Mn<sub>4</sub>Nb<sub>3</sub>Ti (space group P4/mmm) by DFT-r2SCAN → average Bader volume per Ti atom 10.0 Å3, average Bader volume per Nb atom 14.2 Å3, average Bader volume per Mn atom 14.7 Å3
Cu<sub>2</sub>LaZn (space group R-3m) by DFT-r2SCAN → average Bader volume per La atom 24.3 Å3, average Bader volume per Cu atom 17.7 Å3, average Bader volume per Zn atom 17.4 Å3
Li<sub>3</sub>O<sub>4</sub>Rh (space group C2/m) by DFT-r2SCAN → average Bader volume per Li atom 2.9 Å3, average Bader volume per Rh atom 10.1 Å3, average Bader volume per O atom 12.9 Å3
C<sub>3</sub>MoTi<sub>3</sub> (space group Cmcm) by DFT-r2SCAN → average Bader volume per Ti atom 8.4 Å3, average Bader volume per Mo atom 17.4 Å3, average Bader volume per C atom 12.0 Å3
Y6AlTe2 (space group P-62m) by r2SCAN+rVV10 → average Bader volume per Y atom 21.7 Å3, average Bader volume per Al atom 38.4 Å3, average Bader volume per Te atom 40.8 Å3
La<sub>8</sub>Ni<sub>2</sub>Ru (space group C2/m) by DFT-r2SCAN → average Bader volume per La atom 34.8 Å3, average Bader volume per Ni atom 24.6 Å3, average Bader volume per Ru atom 29.8 Å3
Al<sub>2</sub>Pt<sub>9</sub>Sn (space group P4/mmm) by DFT-r2SCAN → average Bader volume per Pt atom 17.7 Å3, average Bader volume per Al atom 5.2 Å3, average Bader volume per Sn atom 13.5 Å3
Fe<sub>3</sub>GaN (space group R-3m) by DFT-r2SCAN → average Bader volume per Fe atom 10.8 Å3, average Bader volume per Ga atom 14.8 Å3, average Bader volume per N atom 8.4 Å3
CsNiNpSe<sub>3</sub> (space group P2<sub>1</sub>/m) by r2SCAN+rVV10 → average Bader volume per Cs atom 37.2 Å3, average Bader volume per Ni atom 13.8 Å3, average Bader volume per Np atom 20.9 Å3, average Bader volume per Se atom 34.6 Å3
OsPr<sub>3</sub> (space group Pnma) by DFT-r2SCAN → average Bader volume per Pr atom 28.7 Å3, average Bader volume per Os atom 35.8 Å3
Br<sub>6</sub>CsIrNi (space group P312) by r2SCAN+U+rVV10 → average Bader volume per Cs atom 39.3 Å3, average Bader volume per Ni atom 11.1 Å3, average Bader volume per Ir atom 16.3 Å3, average Bader volume per Br atom 33.4 Å3
Bi<sub>3</sub>Br<sub>2</sub>NaO<sub>4</sub> (space group Amm2) by DFT-r2SCAN → average Bader volume per Na atom 9.2 Å3, average Bader volume per Bi atom 20.2 Å3, average Bader volume per O atom 14.0 Å3, average Bader volume per Br atom 35.3 Å3
La6Si2ON (space group Fm-3m) by DFT-r2SCAN → average Bader volume per La atom 24.2 Å3, average Bader volume per Si atom 38.7 Å3, average Bader volume per O atom 11.9 Å3, average Bader volume per N atom 13.3 Å3
In<sub>3</sub>PdPt<sub>2</sub>Y<sub>3</sub> (space group P-62m) by DFT-r2SCAN → average Bader volume per Y atom 15.4 Å3, average Bader volume per Pd atom 22.5 Å3, average Bader volume per Pt atom 29.1 Å3, average Bader volume per In atom 22.6 Å3
tin monosulfide (SnS) (space group Amm2) by r2SCAN+rVV10 → average Bader volume per Sn atom 23.1 Å3, average Bader volume per S atom 28.2 Å3
Ag<sub>3</sub>BaSb<sub>2</sub> (space group C2/m) by r2SCAN+rVV10 → average Bader volume per Ba atom 28.3 Å3, average Bader volume per Ag atom 20.6 Å3, average Bader volume per Sb atom 31.6 Å3
As<sub>3</sub>SZr<sub>5</sub> (space group P6<sub>3</sub>/mcm) by DFT-r2SCAN → average Bader volume per Zr atom 15.2 Å3, average Bader volume per As atom 24.2 Å3, average Bader volume per S atom 18.3 Å3
NbRh<sub>5</sub>Y<sub>2</sub>Zn<sub>2</sub> (space group P4/mbm) by DFT-r2SCAN → average Bader volume per Y atom 14.2 Å3, average Bader volume per Nb atom 13.8 Å3, average Bader volume per Rh atom 20.2 Å3, average Bader volume per Zn atom 11.9 Å3
AcMoO<sub>3</sub> (space group Imma) by r2SCAN+U → average Bader volume per Ac atom 20.9 Å3, average Bader volume per Mo atom 11.8 Å3, average Bader volume per O atom 12.5 Å3
Lu<sub>7</sub>Te (space group Cmcm) by DFT-r2SCAN → average Bader volume per Lu atom 27.0 Å3, average Bader volume per Te atom 36.0 Å3
Li<sub>5</sub>O<sub>4</sub>Rh (space group P2/m) by DFT-r2SCAN → average Bader volume per Li atom 2.8 Å3, average Bader volume per Rh atom 12.4 Å3, average Bader volume per O atom 14.3 Å3
BaPt2Sb2 (space group P4/nmm) by DFT-r2SCAN → average Bader volume per Ba atom 25.2 Å3, average Bader volume per Pt atom 25.2 Å3, average Bader volume per Sb atom 23.1 Å3
AlPtRh (space group Pnma) by DFT-r2SCAN → average Bader volume per Rh atom 16.8 Å3, average Bader volume per Pt atom 20.6 Å3, average Bader volume per Al atom 4.7 Å3
BaBr<sub>2</sub>F<sub>2</sub>Sr (space group P4mm) by DFT-r2SCAN → average Bader volume per Ba atom 23.9 Å3, average Bader volume per Sr atom 18.1 Å3, average Bader volume per Br atom 35.8 Å3, average Bader volume per F atom 14.3 Å3